Ga2SbSe4 (P4/nnc), Se vacancy; r²SCAN+rVV10 with HSE06 band edges; E_ZPL (hole capture, initial charge -2): 1.27 eV; reorganization energy for hole capture by the q = -2 defect: 0.48 eV; average phonon energy for hole capture in charge state -2: 15 meV; lower bound to the Huang-Rhys S factor for hole capture at a centre in charge state -2: 32.6; crossing-point barrier for nonradiative multiphonon hole capture by the center in charge state -2: 0.32 eV; emission peak energy for radiative hole capture in charge state -2: 0.79 eV
BiCuW₂O₈ (P1̄), Nb substituting for W; r²SCAN with HSE06 band edges (remark: further charges may be stable); ZPL energy for electron capture by the 0 charge state: 1.81 eV; reorganisation energy λ for electron capture by a centre of charge 0: 0.59 eV; avg. phonon energy (e⁻ capture at q = 0): 42 meV; classical electron capture barrier ΔEb (initial charge 0): 0.63 eV; emission peak energy for radiative electron capture in charge state 0: 1.22 eV; full width at half maximum of the emission band at room temperature for electron capture at charge 0: 0.45 eV